First-principles data

beta-gallium(III) oxide, W at the Ga position, charge 0, spin 3/2, on the Ga site with 6 O at a mean 2.00 Å, about Cs symmetry, nucleus: Ga with 4 O at 1.83 to 1.86 Å, 3.36 Å from the atom with the most spin, mean of 2 alike by PBEsol on HSE06 geometries => C_Q(⁶⁹Ga) 14.2 MHz, Voronoi spin population of the atom 0.011 electrons
gallium(III) nitride, Li at the Ga position next to Al at the Ga position, charge -1, spin 1/2, about C1 symmetry, nucleus: Ga with 4 N at 1.93 to 1.96 Å, 1.94 Å from the atom with the most spin, the lower in isotropic coupling's size of 2 such by PBEsol on HSE06 geometries => C_Q(⁶⁹Ga) 13.7 MHz, Voronoi spin population of the atom -0.002 electrons